| crystal | symmetry | case | functional | remark | net spin moment [μ_B/atom] |
|---|---|---|---|---|---|
| ordered WReS$_{1.5}$Te$_{2.5}$ | P3m1 | - | optB88-vdW | - | 0.02 |
| MnFeNi$_{4}$Ga$_{2}$ | P4/mmm | +2% uniaxial strain along [001] | HISS | doubtful: it relaxed to a cell whose proportions differ from the given one's by over 8% | 1.18 |
| LiMgLa$_{2}$Co$_{2}$Si$_{4}$ | C222 | - | r2SCAN | - | 0.31 |
| MnPd$_{3}$Ag$_{4}$ | Immm | spins alternating (110) planes | PBEsol | - | 0.00 |
| BeFe2Si | P4/mmm | - | WC | - | 0.26 |
| cerium fluorosulfide | P6$_{3}$/mmc | - | HSE12 | - | 0.33 |
| FeAg$_{3}$F$_{7}$ | Cmmm | - | PBEsol | - | 0.36 |
| manganese disulfide | P$\bar{3}$m1 | - | r2SCAN-L | - | 0.99 |